First-principles data

We ran DFT-r2SCAN on MgNb₂O₄ in No. 58 and found that its energy of formation is -2.75 eV/atom.
We ran DFT-r2SCAN on Ra2AuPb in Fm-3m and found that its net moment is 0.23 μB/atom.
When La₂NiPdI in No. 8 is calculated with DFT-r2SCAN, the density is 6.72 g/cm³, the energy above competing phases is 41 meV/atom, the cohesive energy is 4.48 eV/atom and the states at Fermi level is 0.55 per eV per atom.
Measurements on PbI2 (P-3m1) find a band gap of 2.3 eV. We ran DFT-HSE06 on 2H-lead iodide and found that its calculated least direct gap is 2.88 eV.
Experimentally, PbS (Fm-3m) has a hole mass of 0.1 m_e. We ran r²SCAN+rVV10, averaged at 300 K on PbS (lead sulfide) in No. 63 and found that its mean hole mass is 0.26 mₑ.
When α-ThSi2-type LaSi2 in I41/amd is calculated with DFT-PBEsol, the ratio of the highest to the lowest resistivity by direction is 1.07, the phonon-limited resistivity at 300 K along the best direction is 19.72 μΩ cm, the resistivity at 300 K of a square wire 8 nm wide is 33.4 μΩ cm, the Drude lifetime of the electrons at 300 K is 8.4 fs, the plasma energy in PBEsol is 5.32 eV and the phonon-limited resistivity at 77 K by Ziman's formula is 2.68 μΩ cm.
We ran scattering in proportion to the density of states in r²SCAN with spin-orbit coupling on CsPbBi in Imm2 and found that its Seebeck coefficient without doping at 600 K, with scattering in proportion to the density of states is -207 μV/K, its Seebeck coefficient with 10²⁰ electrons per cm³ at 600 K, with scattering in proportion to the density of states is -161 μV/K and its Seebeck coefficient with 10²⁰ holes per cm³ at 600 K, with scattering in proportion to the density of states is 201 μV/K.
When InCrS₃ in No. 161 is calculated with DFT-HSE06, the calculated least direct gap is 1.89 eV.
We ran DFT-r2SCAN on Ca2Cu2I in P63/mmc and found that its spin polarisation of the current, negative for the minority spin is 0.0 % and its difference between the highest and the lowest plasma frequency is 3.64 eV.
We ran DFT-PBEsol on Li2Cu2CoO5 in C2/m and found that its net moment is 0.00 μB/atom.
We ran DFT-PBE on SrHfO₃ (strontium hafnate) in No. 63 and found that its net moment is 0.00 μB/atom.
We ran DFT-r2SCAN on Ti₂Mo₃S₁₀ in No. 156 and found that its width of the hyperbolic range of photon energy is 0.01 eV, its chroma C* is 11, its lightness L* is 65, its redness a* is 1, its yellowness b* is -11 and its share of sunlight that a flat surface absorbs is 63 %.
We ran r²SCAN+rVV10 on KAuSe₂ in No. 127 and found that its energy of formation is -0.68 eV/atom.
We ran r²SCAN, for the best-conducting or the mean polarisation on CaGe₃Sb₃Te in No. 123 (remark: above a zero of ε1 at 5.48 eV that is too damped to count) and found that its energy of the lowest plasmon for the best-conducting or the mean polarisation is 16.14 eV.
We ran DFT-PBEsol on ThNiGeSi in No. 63 (wavelength: 633, thickness: 10) and found that its chroma C* is 5, its share of sunlight that a flat surface absorbs is 41 %, its share of daylight that a film 10 nm thick passes is 24 % and its width of the hyperbolic range of photon energy is 0.00 eV.
We ran r²SCAN+rVV10 on In₂TeSe₂ in No. 160 and found that its calculated band gap is 0.06 eV.